r2SCAN+rVV10 run on Si(111) with each topmost Si atom capped by a single OH group, band of the bend of OH bonded to Si (4 modes per cell) at the reacting site after the step O-H* + MoO2Cl2 → O-MoO2Cl* + HCl, computational cell 1.2 nm² in area (remark: an idealized termination; the product may have lower forms) finished: share of the named motion in the band = 59 %
B3LYP-D4/C-PCM run on intermediate in the aqueous cleavage of the Si-O bond of Si(CH3)2(OH)-OSi(OH)3 (a cluster model of a low-k organosilicate) by HF2⁻ with NH4⁺, 3 further explicit waters, etchant at 1 mol/L, its parts already together, associative path; at this point: adduct finished: Si-O distance (bond to the leaving group) = 1.670 Å, Si-F distance (new bond) = 1.886 Å, angle between the new bond and the bond to the leaving group = 87 degrees
PBE0-D3(BJ) run on gas-phase reaction BH2N(C(CH3)(NCH(CH3)2))(CH(CH3)2) → CH3CH(CH3)NC(CH3)NC(CH3)CH3 + BH3 (remark: the same calculation in ωB97M-V missed its lab check on main-group barriers; the saddle lies below the separated products) finished: activation entropy at 298 K and 1 bar (one step) = -30 J/(mol K)
r2SCAN ΔSCF on r2SCAN+rVV10 geometries run on α-cristobalite SiO2(101) with 4.9 single silanols per nm², C atom (in C12H21O5Ti; bonded to 3 C and Ti; C-C 1.46 to 1.53 Å, C-Ti 2.18 Å) of the adsorbed product of the step O-Ti(C5Me5)(OMe)2* + O3 → O-Ti(OMe)2(C5Me5O3)* (earlier: Ti(C5Me5)(OMe)3 binds at O-H and loses OMe as MeOH), coverage 0.61 per nm² (remark: not checked against measurements; the product may have lower forms) finished: core-level C 1s binding-energy shift (relative to C bonded to 3 C and Ti in gaseous Ti(C5Me5)(OMe)3) = -0.06 eV, initial-state part of the C 1s shift (relative to C bonded to 3 C and Ti in gaseous Ti(C5Me5)(OMe)3) = 0.60 eV, final-state (screening) part of the C 1s shift (relative to C bonded to 3 C and Ti in gaseous Ti(C5Me5)(OMe)3) = -0.66 eV
r2SCAN run on O₂Si-back-bonded Si dangling bond near the SiO2/Si(001) interface of model 2, 0.9 Å into the amorphous SiO2 from interface 1, total charge -1, reaction: Si-H → bare Si + H in a nearby bond (remark: one path at one site in one model; the bonds that change differ from those named; only H's modes are counted; the same calculation in HSE06 missed its lab check) finished: zero-point correction to the forward barrier (with hydrogen) = -0.102 eV, zero-point correction to the forward barrier (with deuterium) = -0.072 eV, zero-point correction to the reverse barrier (with hydrogen) = -0.111 eV, zero-point correction to the reverse barrier (with deuterium) = -0.078 eV, zero-point correction to the reaction energy (with hydrogen) = 0.009 eV, zero-point correction to the reaction energy (with deuterium) = 0.006 eV
r2SCAN-D4//ωB97X-D3(BJ) run on intermediate of the gas-phase reaction Mo(N(CH3)2)4 + cyclo[NHSiH2NHSiH2] → Mo(NHSiH2NHSiH2N(CH3)2)(N(CH3)2)3, singlet, whose only reacting bonds are the old Mo-N and the old Si-N and the new Si-N, off the path; second reactant: a molecular model of a silazane ring of two Si; surface modeled: silicon nitride (remark: not checked against measurements; a structure keeps a stray imaginary mode) finished: enthalpy at 298 K relative to the separated reactants = -38.1 kJ/mol
HSE06 ΔSCF on r2SCAN+rVV10 geometries run on fluorinated monoclinic HfO2(-111), with 18.3 F per nm², surface F atom (bonded to 2 Hf; 3.1 Å below the adsorbate-free surface's top heavy atom) beside intact adsorbed AlCl3, coverage 0.76 per nm² (remark: its lab check passed, but had no case like this; the surface is metastable, as it has a lower form; a bond of the surface opens) finished: core-level F 1s binding energy (from the vacuum level of the adsorbate-free surface, calibrated to one measured line) = 693.36 eV
rev-vdW-DF2 run on Co(CO)3(NO)* → Co(CO)3* + NO* on H-precovered (12.8 nm⁻²) Co/Si-terminated CoSi(100), slab area 1.17 × 10⁻¹⁴ cm² per cell (remark: this method missed its lab check on clean surfaces' barriers; the layer rearranges into a higher form than its reference, and a lower one may exist; an adsorbed state may be short-lived; it may split as it lands; only an estimate, as no saddle converged; further bonds break past the saddle) finished: activation barrier from the adsorbed reactant = 0.81 eV
r2SCAN+rVV10 run on otherwise clean InN(10-10), reaction In(CH3)2* → InCH3* + CH3* (decomposition of an adsorbed fragment; the group's CH3 moves to a surface In atom that is three or more bonds from its site, and its In atom bonds to a surface N atom that is two bonds from its site) at two bonded surface atoms (In-H and N-In(CH3)2), 1.61 nm² cell (remark: the surface rearranged as it relaxed) finished: C-In distance at the transition state (a bond that the reaction forms) = 2.48 Å, In-N distance at the transition state (a bond that the reaction forms) = 2.23 Å, In-C distance at the transition state (a bond that the reaction breaks) = 2.39 Å, lower bound on the transition state's imaginary frequency = 109 cm-1
RPBE + transition-state theory with a kT/h prefactor run on dangling bond on a silicon atom with two Si and one O nearest neighbors, in the vicinity of the HfSiO4/Si(001) interface, 0.6 Å into the Si from interface 2, the lower (001) face of Si against HfSiO4, total charge 0, reaction: Si-H + H′2 → Si-H′ + HH′ (remark: one path at one site in one model; the same calculation in HSE06 missed its lab check) finished: log10 of the zero-point-corrected forward rate per second (at 125 °C) = -10.5, log10 of the zero-point-corrected forward rate per second (at 400 °C) = -0.7, log10 of the zero-point-corrected reverse rate per second (at 125 °C) = -12.2, log10 of the zero-point-corrected reverse rate per second (at 400 °C) = -1.7
HSE06 on r2SCAN+rVV10 geometries run on polar orthorhombic (Pca21) Hf0.5Zr0.5O2 with La on 6.25% of the cation sites and Ta on 6.25% of the cation sites, (001) film at -2% biaxial strain, one quasi-random Hf14Zr14La2Ta2O64 cell, lowest unconstrained path found for polarization reversal in 32 formula units finished: theoretical band gap (at the transition state) = 5.42 eV
HSE06 run on In_Hf point defect close to the interface of amorphous HfO2 on amorphous InGaZn4O7, layer: amorphous HfO2, distance from interface 2: 6.0 Å, bonded atoms: 6 O (remark: one site in one model; a metastable level; this method missed its lab check; includes rebonding) finished: vertical level above valence band of amorphous InGaZn4O7 (charge 0 to -1) = 3.06 eV, relaxation energy after the vertical transition (charge 0 to -1) = 1.78 eV, mass-weighted displacement ΔQ between the charge states (0/-1) = 7.4 amu^½ Å
r2SCAN run on hexagonal BN, Mg incorporated on the B sublattice, total magnetization (μB): 2 for q = +1, 1 for q = 0 (remark: it has rearranged away from the named sites; this method missed its lab check) finished: transition level above valence band (+1/0) = 0.57 eV, transition level below conduction band (+1/0) = 4.21 eV
r2SCAN+rVV10//rev-vdW-DF2 run on reaction Ti(CH3)2Cp2* + H* → Ti(CH3)2(Cp)* + CpH* on N/Ti-terminated TiN(100) (remark: the same calculation in rev-vdW-DF2 missed its lab check; only an estimate, as no saddle converged) finished: activation barrier from the separately adsorbed reactants = 1.60 eV
HSE06 run on O_i near the Al2SiO5/GaN(0001) interface, 1.3 Angstrom into the amorphous Al2SiO5 layer from interface 2, the N-face (000-1) GaN/Al2SiO5 interface, +2 state bonded to 2 Al + 1 Si, -2 state bonded to 3 Al (remark: one site in one model; shallow levels aren't counted; includes a wider rearrangement of the stack; the defect moves or rebonds away from this site; its depth differs with its charge) finished: stable charge with the Fermi level at the VBM of GaN = 1 e, stable charge with the Fermi level at the CBM of GaN = -2 e
CCSD(T)//ωB97X-D3(BJ) run on gas-phase dissociative electron attachment e⁻ + Mo(NtBu)Cl → MoCl⁻ + NtBu (remark: not checked against measurements; some of this molecule's thresholds have a large triples correction; a ground state's spin is unsure) finished: thermochemical threshold energy at 0 K = 3.76 eV
r2SCAN run on Ru (space group P63/mmc, hexagonal), suspended (11-20)-oriented film, 0.68 nm in thickness,, 5 layers of atoms, upper face decorated with ordered chlorine adatoms (5 nm⁻²), J ∥ [0001], T = 300 K (remark: not checked against measurements; magnetic here, unlike the bulk, perhaps spuriously; functionals differ widely on its moments) finished: ballistic conductance per width (Fermi level shifted by -0.2 eV) = 8.19 G₀/nm, ballistic conductance per width (Fermi level shifted by -0.1 eV) = 7.87 G₀/nm, ballistic conductance per width (Fermi level shifted by +0.1 eV) = 7.08 G₀/nm, ballistic conductance per width (Fermi level shifted by +0.2 eV) = 7.11 G₀/nm
r2SCAN run on MoC (space group P-6m2, hexagonal), vacancy-mediated migration of Ta, on the Mo sublattice, in a pair with one Mo vacancy (remark: not checked against measurements; activation energies built on it missed their lab check) finished: migration barrier (within the (001) plane) = 3.05 eV, upper bound on the migration barrier (in all three dimensions) = 3.25 eV, top of the highest hop in which the guest moves (above the lowest guest-vacancy pair) = 2.59 eV
HSE06 on r2SCAN geometries run on amorphous multicomponent oxide with In, Ga and Zn cations in a mole ratio of 2:3:1, Ga atom (bonded to 4 O; 3.29 Å from the defect) at an O vacancy (charge +2; the missing O was bonded to 2 In and 2 Ga; nearest metals Ga at 2.2 Å, In at 2.4 Å, In at 2.5 Å, Ga at 3.0 Å and Ga at 3.3 Å) (remark: such values missed their lab check; a learned potential made the glass) finished: quadrupole coupling C_Q of ⁷¹Ga = 22.4 MHz
r2SCAN run on Co atom inserted into amorphous MgAl2O4, mean of per-cell minimum-energy sites (remark: not checked against measurements; a learned potential made the glass) finished: transition level above valence band (+2/+1) = 2.04 eV, transition level above valence band (+1/0) = 3.47 eV, transition level above valence band (0/-1) = 3.62 eV
r2SCAN+rVV10 run on SnO2 (amorphous), one Ar atom, most favorable site in one cell, center to nearest glass atom 1.42 Å before insertion, shortest contact after insertion 2.47 Å for Ar–O (remark: not checked against measurements; a learned potential made the glass; bonds of the glass change) finished: solution energy (from the free gas, negative if bound) = 1.86 eV, zero-point correction to the solution energy = 0.04 eV
HSE06 run on CuAu-I ordered InGaAs2 (space group P-4m2), C on As's site next to Te on As's site, an ordered alloy, in its lowest form at each charge (remark: not checked against measurements) finished: relaxation volume (charge 0) = -16.5 Å³, slope of the formation energy with tensile biaxial strain in the (001) plane (charge 0) = 56 meV/%, slope of the formation energy with tensile strain under uniaxial stress along [100] of the tetragonal cell (charge 0, minimum over orientations) = 23 meV/%, slope of the formation energy with tensile strain under uniaxial stress along [100] of the tetragonal cell (charge 0, maximum over orientations) = 32 meV/%
optB86b-vdW on r2SCAN geometries run on TiSi2 (space group Fddd, orthorhombic), vacancy-mediated migration of Ir, starting from Ir_Si + V_Si, lowest-energy pair with Ir moved to the Ti site, axes a < b < c (remark: not checked against measurements; activation energies built on it missed their lab check) finished: migration barrier (in all three dimensions) = 1.28 eV, top of the highest hop in which the guest moves (above the lowest guest-vacancy pair) = 1.32 eV
r2SCAN run on HfZrO4 (space group Pc, monoclinic), vacancy–Ta defect pair (V_Zr–Ta_Hf), chemically ordered alloy, most stable configuration at every charge state (remark: its two charges lie on unlike sites or axes; not checked against measurements) finished: transition level above valence band (-1/-3) = 0.95 eV, pressure coefficient of the transition level's height above the valence band (-1/-3) = 15 meV/GPa, pressure coefficient of the transition level's depth below the conduction band (-1/-3) = -2 meV/GPa